crystal & symmetry & system & theory & remark & spin-up minus spin-down electron count in the atom's Voronoi cell [electrons] \\
\hline
4H-silicon carbide & - & Fᵢ–V_Si pair, 4H polytype, charge -1, spin 1, on the hexagonal site of Si, about Cs symmetry, nucleus: Si with 4 C at 1.81 to 1.91 Å, 1.81 Å from the atom with the most spin, mean of 2 alike & DD-PBE0 on HSE06 geometries & - & 0.006 \\
diamond cubic silicon & - & Cᵢ–Pt_Si pair, charge +1, spin 1/2, about Cs symmetry, nucleus: Si with 4 Si at 2.32 to 2.36 Å, 3.29 Å from the atom with the most spin, mean of 2 alike & DD-PBE0 on HSE06 geometries & - & 0.044 \\
monoclinic HfO2 & P21/c & interstitial Fe, charge -1, spin 1/2, about C1 symmetry, nucleus: Hf with 7 O at 2.04 to 2.25 Å, 4.43 Å from the atom with the most spin & r2SCAN on HSE06 geometries & - & 0.006 \\
ordered Hf₀.₅Zr₀.₅O₂ & Pc & point defect Ti_Hf, polar orthorhombic phase, Hf and Zr in alternate (001) planes, charge +2, spin 1, about C1 symmetry, nucleus: Zr with 7 O at 2.10 to 2.23 Å, 2.19 Å from the atom with the most spin & PBEsol on HSE06 geometries & a lower, rearranged state exists & -0.011 \\
hafnon (hafnium orthosilicate) & - & point defect B_Si, charge 0, spin 1/2, about Cs symmetry, nucleus: Hf with 8 O at 2.11 to 2.33 Å, 3.94 Å from the atom with the most spin & r2SCAN on HSE06 geometries & - & -0.002 \\
zinc-blende Si₀.₅Ge₀.₅ & - & point defect Cu_Si, an ordered alloy, charge -2, spin 1/2, about Cs symmetry, nucleus: Ge with 4 Si at 2.40 to 2.41 Å, 3.99 Å from the atom with the most spin, mean of 2 alike & r2SCAN on HSE06 geometries & - & 0.025 \\
alpha-quartz silicon dioxide & - & Cuᵢ–Al_Si pair, charge -1, spin 1/2, about C2 symmetry, nucleus: Si with 4 O at 1.65 to 1.72 Å and 1 Cu at 2.30 Å, 2.3 Å from the atom with the most spin & DD-PBE0 on HSE06 geometries & this charge is never the stable one & 0.251 \\
monoclinic zirconium dioxide & - & V_O–N_O pair, charge 0, spin 1/2, on the O site with 4 Zr at a mean 2.21 Å and the O site with 3 Zr at a mean 2.09 Å, about C1 symmetry, nucleus: Zr with 5 O at 2.06 to 2.29 Å and 1 N at 2.09 Å, 3.48 Å from the atom with the most spin & DD-PBE0 on HSE06 geometries & - & 0.187 \\
β-silicon nitride & P6₃/m & Hᵢ–Si_N pair, charge -1, spin 1/2, on the N site with 3 Si at a mean 1.74 Å, about C1 symmetry, nucleus: Si with 1 H at 1.57 Å and 3 Si at 2.14 to 2.22 Å, part of the defect and with the most spin & r2SCAN on HSE06 geometries & this charge is never the stable one & 0.255 \\
cubic Y2O3 & Ia-3 & vacancy of Y, charge 0, spin 1/2, on the Y site with 6 O at a mean 2.28 Å, about C2 symmetry, nucleus: Y with 6 O at 2.19 to 2.61 Å, 2.61 Å from the atom with the most spin, mean of 2 alike & DD-PBE0 on HSE06 geometries & - & -0.001 \\